Simulation summary

BST50 (space group P4/mmm) by derived from a search for surface states (r2SCAN) (remark: may differ on a face or cut of like energy; the crystal distorts in a learned potential) => bulk bandgap retention at the surface with a semilocal functional 41 %
cubic calcium metatantalate by derived from a search for surface states (r2SCAN) (remark: may differ on a face or cut of like energy; the crystal distorts in a learned potential) => bulk bandgap retention at the surface with a semilocal functional 93 %
MgCdSn2P4 (space group I-4) by derived from a search for surface states (r2SCAN+rVV10) (remark: may differ on a face or cut of like energy) => bulk bandgap retention at the surface with a semilocal functional 83 %
Zn2InPN4 (space group I-4) by derived from a search for surface states (r2SCAN) (remark: may differ on a face or cut of like energy) => bulk bandgap retention at the surface with a semilocal functional 46 %
PbSb2O6-type strontium metaantimonate (space group P-31m) by derived from a search for surface states (r2SCAN) (remark: may differ on a face or cut of like energy) => bulk bandgap retention at the surface with a semilocal functional 92 %
Ruddlesden–Popper Sr3Ti2O7 by derived from a search for surface states (r2SCAN) => bulk bandgap retention at the surface with a semilocal functional 95 %
silver niobate (space group Cmcm) by derived from a search for surface states (r2SCAN) (remark: may differ on a face or cut of like energy; a learned potential puts a cut that couldn't be used 0.12 J/m² lower; the crystal distorts in a learned potential) => bulk bandgap retention at the surface with a semilocal functional 85 %
InAl2As3 (space group Cc) by derived from a search for surface states (r2SCAN) (remark: may differ on a face or cut of like energy) => bulk bandgap retention at the surface with a semilocal functional 83 %
luzonite-type InGa3N4 by derived from a search for surface states (r2SCAN) => bulk bandgap retention at the surface with a semilocal functional 91 %
strontium tellurite (space group P21/m) by derived from a search for surface states (r2SCAN) => bulk bandgap retention at the surface with a semilocal functional 98 %
Be2GeSiN4 (space group Pmn21) by derived from a search for surface states (r2SCAN) => bulk bandgap retention at the surface with a semilocal functional 97 %
MgGa2SiN4 (space group I-42m) by derived from a search for surface states (r2SCAN+rVV10) (remark: may differ on a face or cut of like energy) => bulk bandgap retention at the surface with a semilocal functional 76 %
Cu2MgSiS4 (space group Pmn21) by derived from a search for surface states (r2SCAN+rVV10) => bulk bandgap retention at the surface with a semilocal functional 100 %
magnesium cyanamide (space group R-3m) by derived from a search for surface states (r2SCAN) => bulk bandgap retention at the surface with a semilocal functional 100 %
delafossite copper gallium oxide by derived from a search for surface states (r2SCAN+rVV10) => bulk bandgap retention at the surface with a semilocal functional 85 %
calcium pyrotantalate (space group Fd-3m) by derived from a search for surface states (r2SCAN) (remark: a learned potential puts a cut that couldn't be used 0.17 J/m² lower) => bulk bandgap retention at the surface with a semilocal functional 24 %
MgAl2GeN4 (space group I-42m) by derived from a search for surface states (r2SCAN) (remark: may differ on a face or cut of like energy) => bulk bandgap retention at the surface with a semilocal functional 66 %
InGaSe3 (space group P61) by derived from a search for surface states (r2SCAN+rVV10) (remark: may differ on a face or cut of like energy) => bulk bandgap retention at the surface with a semilocal functional 91 %
CuCd2GaTe4 (space group I-42m) by derived from a search for surface states (r2SCAN+rVV10) (remark: may differ on a face or cut of like energy) => bulk bandgap retention at the surface with a semilocal functional 100 %
Mg2SnSiAs4 (space group I-4) by derived from a search for surface states (r2SCAN+rVV10) (remark: may differ on a face or cut of like energy) => bulk bandgap retention at the surface with a semilocal functional 65 %
wurtzite-derived Mg2PN3 by derived from a search for surface states (r2SCAN) (remark: may differ on a face or cut of like energy) => bulk bandgap retention at the surface with a semilocal functional 63 %
Nd2Pt2O7 (space group Fd-3m) by derived from a search for surface states (r2SCAN) (remark: may differ on a face or cut of like energy; 4f levels left out) => bulk bandgap retention at the surface with a semilocal functional 0.00 %
Mg2ZnAs2 (space group P3m1) by derived from a search for surface states (r2SCAN) (remark: a learned potential puts a cut that couldn't be used 0.22 J/m² lower) => bulk bandgap retention at the surface with a semilocal functional 88 %
chalcopyrite magnesium germanium arsenide by derived from a search for surface states (r2SCAN) (remark: may differ on a face or cut of like energy) => bulk bandgap retention at the surface with a semilocal functional 72 %
Bi3AlO6 (space group Cmc21) by derived from a search for surface states (r2SCAN) (remark: the crystal distorts in a learned potential) => bulk bandgap retention at the surface with a semilocal functional 91 %
AgZn2AlS4 (space group I-42m) by derived from a search for surface states (r2SCAN) (remark: may differ on a face or cut of like energy) => bulk bandgap retention at the surface with a semilocal functional 90 %
BiAsO4 (space group I41/a) by derived from a search for surface states (r2SCAN) (remark: may differ on a face or cut of like energy) => bulk bandgap retention at the surface with a semilocal functional 100 %
Ag2MgSiTe4 (space group I-4) by derived from a search for surface states (r2SCAN+rVV10) (remark: a learned potential puts a cut that couldn't be used 0.07 J/m² lower) => bulk bandgap retention at the surface with a semilocal functional 63 %
sulvanite copper niobium selenide by derived from a search for surface states (r2SCAN) => bulk bandgap retention at the surface with a semilocal functional 92 %
chalcopyrite silver gallium selenide by derived from a search for surface states (r2SCAN+rVV10) (remark: may differ on a face or cut of like energy) => bulk bandgap retention at the surface with a semilocal functional 100 %
defect chalcopyrite zinc aluminum selenide by derived from a search for surface states (r2SCAN) (remark: may differ on a face or cut of like energy) => bulk bandgap retention at the surface with a semilocal functional 63 %
LuAP (LuAP) by derived from a search for surface states (r2SCAN) (remark: may differ on a face or cut of like energy) => bulk bandgap retention at the surface with a semilocal functional 58 %